According to HSEsol, tetragonal Nb4Cu11TlTe16 (No. 121) has a magnetic moment per atom of 0.0 μ_B/atom.
At the DFT-r2SCAN level, orthorhombic Zr4BN3 (No. 63) shows a magnetic moment per atom of 0.0 μ_B/atom.
At the DFT-r2SCAN level, Ti3Tc2Cd (P4/mmm) shows an enthalpy of formation of -0.4 eV/atom.
At the RPBE level, a (1 1 1)-oriented surface of orthorhombic In5Y3 (No. 63) shows an energy of hydrogen adsorption with the revised Perdew–Burke–Ernzerhof (RPBE) functional of -0.45 eV.
At the r2SCAN+rVV10 level, tetragonal ordered InSb0.5P0.5 (No. 122) shows a density of 5.34 g cm⁻³, an energy relative to competing phases of 24 meV atom⁻¹ and a cohesive energy of the solid of 3.15 eV/atom.
At the DFT-r2SCAN level, trigonal CoBaO2 (No. 152) shows a density of 5.73 g cm⁻³, an energy relative to competing phases of 13 meV atom⁻¹ and a cohesive energy of the solid of 5.12 eV/atom.
At the RPA on RPBE's orbitals, for r2SCAN+rVV10's lowest face level, alpha-aluminum(III) oxide shows a surface energy γ (RPA) of 1.97 J/m².
At the r2SCAN+rVV10, from the elastic constants level, orthorhombic Sc3Sb2Se (No. 71) shows a longitudinal elastic wave velocity of the polycrystalline aggregate of 5.11 km s⁻¹, a polycrystalline shear wave velocity vs of 2.98 km s⁻¹ and a Debye characteristic temperature from elastic data of 337 K.
At the DFT-HSE06 level, MnFe15P64 (C2) shows a calculated energy band gap of 1.7 eV.
According to DFT-r2SCAN, Ni2TiO4 (P4322) has a density of 5.23 g cm⁻³, an energy relative to competing phases of 69 meV atom⁻¹ and a cohesive energy of the solid of 5.65 eV/atom.
At the DFT-r2SCAN level, the (01-18) surface of Zr3NbC4 (R-3m) (remark: on (01−18), O next to Zr, H to C) shows an adsorption energy ΔE_ads of H2O dissociated into neighboring fragments, calculated with r2SCAN of -1.17 eV.
At the DFT-HSE06 level, orthorhombic Ta3LiO8 (No. 65) shows a magnetic moment per atom of 0.0 μ_B/atom.